{"compound": "Al₃MoHf₂", "space_group": "R3̄m", "method": "r²SCAN", "electrical resistivity at 300 K [micro-ohm cm]": 35}
{"compound": "Ga₃AsS₃", "space_group": "P222₁", "system": "carriers: holes", "method": "HSE06 with spin-orbit coupling where it matters, at 300 K", "hole density-of-states effective mass (HSE06) [m_e]": 0.77}
{"compound": "Cu4Hf3O8", "space_group": "R-3m", "system": "(11-20) surface", "method": "r²SCAN", "E_surf [J m-2]": 1.2}
{"compound": "BiGa(BO3)2", "space_group": "C2", "method": "DD-RSH-CAM with spin-orbit coupling", "theoretical lowest direct band-to-band transition energy minus band gap in DD-RSH-CAM [eV]": 0.45}
{"compound": "YLa₃O₆", "space_group": "R3̄", "system": "(213̄4) slab", "method": "r²SCAN", "remark": "on (21−34), next to La and O", "energy barrier for dissociating gaseous H₂ on the surface (r²SCAN) [eV]": 0.19, "r2SCAN H₂* dissociation barrier [eV]": 0.31, "r2SCAN transition-state energy for H₂ dissociation [eV]": 0.19, "energy of dissociatively adsorbed H₂ with adjacent fragments, using the r²SCAN functional [eV]": -0.15}
{"compound": "Ba₅O₄F₂", "space_group": "P3̄m1", "method": "r2SCAN+rVV10", "shear modulus [GPa]": 31, "Young's modulus [GPa]": 82}
{"compound": "IrB₂", "space_group": "C2/m", "system": "(111̄) slab", "method": "r²SCAN", "E_surf [J m-2]": 1.1}
{"compound": "Li₅Te₂Br", "space_group": "Imm2", "method": "r²SCAN", "shear modulus [GPa]": 13, "Young's modulus [GPa]": 32}
{"compound": "PtHo", "space_group": "Cmcm", "method": "r²SCAN", "enthalpy of formation [eV per atom]": -1.4, "expt.": "PtHo (Pnma): formation enthalpy -243.5 kJ/mol (298 K, high temperature calorimetry)"}
{"compound": "ThSe₂", "space_group": "P3̄m1", "method": "G0W0 with spin-orbit coupling", "theoretical energy band gap [eV]": 3.3}
{"compound": "Ag₁₁Li₂Te₂", "space_group": "P3̄", "method": "r²SCAN", "enthalpy of formation [eV per atom]": -0.1}
{"compound": "Nb₄AlN₅", "space_group": "P6₃/mmc", "system": "neutral Nb vacancy (V_Nb)", "method": "r²SCAN", "change in total supercell magnetisation on introducing a vacancy [μB]": 0.00}
{"compound": "Hf₂Si₃", "space_group": "P4̄m2", "method": "r²SCAN", "total magnetic moment per atom [μB per atom]": 0.0}
{"compound": "Bi₂Co₁₂Fe₁₀Na", "space_group": "P4/mmm", "method": "r²SCAN", "weighted surface energy γ̄ (Wulff shape) [J m-2]": 0.61, "relative area of the most exposed facet family in the Wulff construction [%]": 80, "flatness of the equilibrium crystal shape": 7.49, "particle elongation (Gibbs–Wulff construction)": 1, "Wulff shape sphericity Ψ": 0.51, "formation energy of a 5-nanometer particle [eV per atom]": -0.010}
{"compound": "VGd₂O₂Se₂", "space_group": "R3̄m", "system": "(0001) slab", "method": "r²SCAN", "E_surf [J m-2]": 1.4}
{"compound": "famatinite-type Ga₃InN₄", "method": "the study of doping limits (r2SCAN, against HSE06's band edges)", "VBM-referenced Fermi energy at the hole-doping limit [eV]": -0.29, "n-type dopability limit below the conduction-band minimum (CBM) [eV]": -1.66, "larger of the n-type and p-type doping limits [eV]": -0.29}